* bare Ru(0001), tetrakis(dimethylamido)hafnium adsorbed on a full inhibitor layer of butyl(dimethylamino)dimethylsilane (bound by SiMe2(nBu)(NMe2) → SiC8H20N* + ½ H2; 1.9 per nm²), less one molecule per cell,, 1.57 nm² cell: r²SCAN+rVV10 (remark: not checked against measurements; the inhibitors move aside, over an unknown barrier) molecular adsorption energy (negative if bound) -2.38 eV
* W native oxide, modeled as a-WO3 with 4.1 OH/nm², H2 adsorbed on a full inhibitor layer of acetic acid (bound by AcOH + OH* → C2H3O2* + H2O; 3.4 per nm²), lateral cell area: 1.46 nm²: rev-vdW-DF2//r²SCAN+rVV10 (remark: r2SCAN+rVV10 missed its lab check on layers' densities and losses; one patch of a glass that a learned potential made; the reference surface relaxed to a lower form) molecular adsorption energy (negative if bound) -0.11 eV
* clean (110) facet of W, triisobutylaluminium adsorbed on a full inhibitor layer of butanethiol (bound by BuSH → C4H9S* + ½ H2; 6.1 per nm²), less one molecule per cell,, lateral cell area: 1.48 nm²: rev-vdW-DF2//r²SCAN+rVV10 (remark: not checked against measurements; the reference layer relaxed to a lower form) molecular adsorption energy (negative if bound) -0.65 eV
* clean TiN (100) facet, Mo(CO)6 adsorbed on a full inhibitor layer of 3-hexyne (bound by hexyne → C6H9* + ½ H2; 2.8 per nm²), lateral cell area: 1.78 nm²: rev-vdW-DF2//r²SCAN+rVV10 (remark: not checked against measurements; its electronic state is in doubt) molecular adsorption energy (negative if bound) -0.34 eV
* clean (111) facet of Pt, H2 adsorbed on a full inhibitor layer of acetic acid (bound by AcOH → C2H3O2* + ½ H2; 7.2 per nm²), lateral cell area: 1.67 nm²: r²SCAN+rVV10 (remark: this method missed its lab check on layers' densities and losses; a bond of the adsorbed molecule is much longer than in the gas) molecular adsorption energy (negative if bound) -0.11 eV
* amorphous SiO2 with 4.1 OH per nm², tricarbonyl(trimethylenemethane)ruthenium adsorbed on a full inhibitor layer of phenylphosphonic acid (bound by PhPO3H2 + OH* → PC6H6O3* + H2O; 3.4 per nm²), less one molecule per cell,, 1.45 nm² cell: HSE06-D3(BJ)//r²SCAN+rVV10 (remark: not checked against measurements; one patch of a glass that a learned potential made; the slab has a lower form) molecular adsorption energy (negative if bound) -0.87 eV
* bare cubic TaN(100), distorted, H2 adsorbed on a full inhibitor layer of pyridine (bound by pyridine → C5H4N* + ½ H2; 5.2 per nm²), 1.54 nm² cell: rev-vdW-DF2//r²SCAN+rVV10 (remark: r2SCAN+rVV10 missed its lab check on layers' densities and losses; its electronic state is in doubt; the ideal slab's distortion is peculiar to this cell) molecular adsorption energy (negative if bound) -0.05 eV
* amorphous HfO2 surface with an OH density of 6.7 nm⁻², HfCl4 adsorbed on a full inhibitor layer of pinacolborane (bound by HBpin + H* → BC6H12O2* + H2; 3.3 per nm²), lateral cell area: 1.19 nm²: optB88-vdW//r²SCAN+rVV10 (remark: not checked against measurements; one patch of a glass that a learned potential made) molecular adsorption energy (negative if bound) -0.59 eV
* bare Cu(111), bis(cyclopentadienyl)dimethylhafnium adsorbed on a full inhibitor layer of acetic acid (bound by AcOH → C2H3O2* + ½ H2; 6.7 per nm²), less one molecule per cell,, 1.48 nm² cell: r²SCAN+rVV10 (remark: not checked against measurements) molecular adsorption energy (negative if bound) -0.59 eV
* amorphous TiO2 with 4.1 OH per nm², carrying the product of O-H* + Mo(MeCp)(CO)2(NO) → O-Mo(CO)2(NO)* + MeCpH, H2 adsorbed, lateral cell area: 1.46 nm²: HSE06-D3(BJ)//r²SCAN+rVV10 (remark: not checked against measurements; one patch of a glass that a learned potential made) molecular adsorption energy (negative if bound) -0.42 eV
* amorphous Al2O3 surface with an OH density of 7.2 nm⁻², H2 adsorbed on a full inhibitor layer of butyl(dimethylamino)dimethylsilane (bound by SiMe2(nBu)(NMe2) + H* → SiC6H15* + C2H7N; 2.7 per nm²), lateral cell area: 1.11 nm²: r²SCAN+rVV10 (remark: this method missed its lab check on layers' densities and losses; one patch of a glass that a learned potential made; the slab has a lower form) molecular adsorption energy (negative if bound) -0.09 eV
* bare Co(0001), tricarbonyl(trimethylenemethane)ruthenium adsorbed on a full inhibitor layer of butanal (bound by butanal → C4H7O* + ½ H2; 6.1 per nm²), 1.47 nm² cell: optB88-vdW//r²SCAN+rVV10 (remark: not checked against measurements) molecular adsorption energy (negative if bound) -0.50 eV
* amorphous Ta2O5 with 4.7 OH per nm² after the reaction O-H* + Ru(EtCp)(dmpd) → O-Ru(EtCp)* + Hdmpd, H2 adsorbed, lateral cell area: 1.27 nm²: ωB97M-V//r²SCAN+rVV10 (remark: not checked against measurements; a bond of the adsorbed molecule is much longer than in the gas; one patch of a glass that a learned potential made; the precursor's own reaction is doubtful; the slab has a lower form) molecular adsorption energy (negative if bound) -0.55 eV
* Si(100)-(2×1), with one H on each dimer atom, carrying the product of Si-H* + Ru(dmpd)2 → Si-Ru(dmpd)* + Hdmpd (with further changes of bonds), H2 adsorbed, lateral cell area: 1.18 nm²: rev-vdW-DF2//r²SCAN+rVV10 (remark: not checked against measurements; includes a rearrangement of the surface; the precursor's own reaction is doubtful) molecular adsorption energy (negative if bound) -0.07 eV
* OH-terminated disordered RuO2 layer on Ru(0001) at 3.8 OH/nm², modelling native ruthenium oxide, tetrakis(dimethylamido)titanium adsorbed, lateral cell area: 1.57 nm²: rev-vdW-DF2//r²SCAN+rVV10 (remark: not checked against measurements; includes a change of the surface's moments; includes a rearrangement of the surface; its electronic state is in doubt; one patch of a glass that a learned potential made) molecular adsorption energy (negative if bound) -2.65 eV
* clean NiSi(010) (Pnma setting, b the shortest axis), MoO2Cl2 adsorbed on a full inhibitor layer of butanethiol (bound by BuSH → C4H9S* + H*; 4.4 per nm²), lateral cell area: 1.13 nm²: rev-vdW-DF2//r²SCAN+rVV10 (remark: not checked against measurements; the slab has a lower form) molecular adsorption energy (negative if bound) -0.72 eV
* 4H-SiC(0001), with one H on each top Si atom, methoxo(methyl)bis(methylcyclopentadienyl)hafnium adsorbed, 0.98 nm² cell: ωB97M-V//r²SCAN+rVV10 (remark: not checked against measurements; on the hexagonally stacked one of this polytype's two terraces) molecular adsorption energy (negative if bound) -0.78 eV
* β-Si3N4(0001) surface terminated with 6.0 Si-H and 6.0 NH groups per nm², tricarbonyl(2,3-dimethylbutadiene)ruthenium adsorbed, lateral cell area: 1.50 nm²: HSE06-D3(BJ)//r²SCAN+rVV10 (remark: not checked against measurements) molecular adsorption energy (negative if bound) -0.73 eV
* CoSi2(111) (bare, Si-Co-Si termination), MoCl5 adsorbed on a full inhibitor layer of (dimethylamino)trimethylsilane (bound by SiMe3(NMe2) → SiC5H14N* + H*; 2.7 per nm²), lateral cell area: 1.10 nm²: optB88-vdW//r²SCAN+rVV10 (remark: not checked against measurements; the adsorbed precursor is ionized, so this holds only at about one per cell) molecular adsorption energy (negative if bound) -1.27 eV